Simulation summary

1. orthorhombic TaPd2 in Immm: LDA D(E) averaged from about 0.2 eV below to about 0.2 eV above EF 0.591 states/eV per atom, mean carrier speed at the Fermi energy 5.110 10⁵ m/s
2. PdFeOTe in P4/nmm, -0.5% uniaxial strain along [110]: PBEsol+SOC D(E) averaged from about 0.2 eV below to about 0.2 eV above EF 0.794 states/eV per atom, largest atomic spin magnetic moment 2.808 μB, largest single-atom μ_orb (magnitude) 0.077 μB
3. NbNi2Cu in I4/mmm: GGA-PBEsol D(E) averaged from about 0.2 eV below to about 0.2 eV above EF 0.867 states/eV per atom, mean carrier speed at the Fermi energy 1.940 10⁵ m/s, shear modulus (VRH average) 70.94 GPa, Hill Young's modulus EH 191.8 GPa, second-order elastic constant C11 265.8 GPa, second-order elastic constant C12 192.3 GPa
4. tetragonal Y2LiSi2 in P4/mbm: AM05 D(E) averaged from about 0.2 eV below to about 0.2 eV above EF 0.562 states/eV per atom
5. orthorhombic SrTi2N3 in Immm: HSE06 D(E) averaged from about 0.2 eV below to about 0.2 eV above EF 0.274 states/eV per atom, shear modulus (VRH average) 110.5 GPa, Hill Young's modulus EH 276.2 GPa, Poisson's ratio from the Hill-averaged bulk and shear moduli 0.250, speed of sound (longitudinal, polycrystalline) 8.099 km s⁻¹, transverse elastic wave velocity in the polycrystal 4.678 km s⁻¹
6. orthorhombic Ta5In3 in Cmmm: r²SCAN D(E) averaged from about 0.2 eV below to about 0.2 eV above EF 0.523 states/eV per atom
7. trigonal SrIr2O6 in P-31m: vdW-DF2 D(E) averaged from about 0.2 eV below to about 0.2 eV above EF 0.813 states/eV per atom, spin polarization around the Fermi energy 20.20 %, largest atomic spin magnetic moment 0.392 μB
8. trigonal Ga3AsSb2 in P3m1, under 2 GPa: GAM D(E) averaged from about 0.2 eV below to about 0.2 eV above EF 0.036 states/eV per atom
9. HfNiSi4 in R-3m, on the lattice of TiNiSi4: r²SCAN+rVV10 (remark: doubtful: the average over energy may be far from the value at the Fermi level itself, and can even change the other way) D(E) averaged from about 0.2 eV below to about 0.2 eV above EF 0.265 states/eV per atom
10. tetragonal CaRhGa in P4/nmm: LDA+U D(E) averaged from about 0.2 eV below to about 0.2 eV above EF 0.330 states/eV per atom
11. cubic MgZrPd2 in Fm-3m: GGA-PBEsol D(E) averaged from about 0.2 eV below to about 0.2 eV above EF 0.648 states/eV per atom, mean carrier speed at the Fermi energy 5.095 10⁵ m/s, orientationally averaged unscreened plasma frequency 5.398 eV, product of resistivity and electron mean free path, averaged over directions 9.384 10⁻¹⁶ Ω m²
12. tetragonal HfAu5Al4 in P4/mmm: optB88-vdW D(E) averaged from about 0.2 eV below to about 0.2 eV above EF 0.418 states/eV per atom
13. orthorhombic Zr4RhCu in Cmmm: optB86b-vdW D(E) averaged from about 0.2 eV below to about 0.2 eV above EF 0.582 states/eV per atom
14. rhombohedral BaAgF6 in R-3m: SOGGA D(E) averaged from about 0.2 eV below to about 0.2 eV above EF 0.635 states/eV per atom
15. tetragonal ScPtPd2 in P4/mmm: HSEsol+SOC D(E) averaged from about 0.2 eV below to about 0.2 eV above EF 0.483 states/eV per atom, mean carrier speed at the Fermi energy 4.770 10⁵ m/s
16. Heusler MnCo2Sn, +3% axial strain along [110] at fixed cross-section: r²SCAN+rVV10 D(E) averaged from about 0.2 eV below to about 0.2 eV above EF 0.488 states/eV per atom, mean carrier speed at the Fermi energy 4.474 10⁵ m/s, spin polarization around the Fermi energy 5.87 %, largest atomic spin magnetic moment 3.494 μB, strain energy Es 11.06 meV per atom, applied uniaxial stress (σ > 0 for tension) 8.750 GPa; vs lab value: unstrained MnCo2Sn (L2_1, Fm-3m): ordered moment 3.6 μB (for Mn)
17. TaCu in Pnma: r²SCAN D(E) averaged from about 0.2 eV below to about 0.2 eV above EF 0.614 states/eV per atom
18. tetragonal Y2SbO2 in I4/mmm: GGA-PBEsol D(E) averaged from about 0.2 eV below to about 0.2 eV above EF 0.131 states/eV per atom, shear modulus (VRH average) 38.74 GPa, Hill Young's modulus EH 99.99 GPa, second-order elastic constant C11 152.9 GPa, second-order elastic constant C12 69.44 GPa, second-order elastic constant C13 39.35 GPa
19. monoclinic Ti2RuMoC4 in P2/m: AM05 D(E) averaged from about 0.2 eV below to about 0.2 eV above EF 0.369 states/eV per atom
20. trigonal In2GaAs2Sb in P3m1, uniaxial strain ε = -1.6% along [0001]: GGA-PBEsol D(E) averaged from about 0.2 eV below to about 0.2 eV above EF 0.067 states/eV per atom, strain energy Es 2.028 meV per atom, applied uniaxial stress (σ > 0 for tension) -1.423 GPa
21. NbTa3 in P42/mmc: vdW-DF3-opt2 D(E) averaged from about 0.2 eV below to about 0.2 eV above EF 1.105 states/eV per atom
22. rhombohedral CdPbPAs in R3m: LDA D(E) averaged from about 0.2 eV below to about 0.2 eV above EF 0.156 states/eV per atom, mean carrier speed at the Fermi energy 4.658 10⁵ m/s
23. cubic ZrPt3B in Pm-3m: GAM D(E) averaged from about 0.2 eV below to about 0.2 eV above EF 0.868 states/eV per atom
24. CuPdAs in P4/nmm: GGA-PBEsol D(E) averaged from about 0.2 eV below to about 0.2 eV above EF 0.456 states/eV per atom, orientationally averaged unscreened plasma frequency 6.904 eV, basal-plane Drude plasma energy ħω_p 7.364 eV, c-axis Drude plasma frequency 5.879 eV, product of resistivity and electron mean free path, averaged over directions 8.226 10⁻¹⁶ Ω m², (ρλ)_ab 7.345 10⁻¹⁶ Ω m²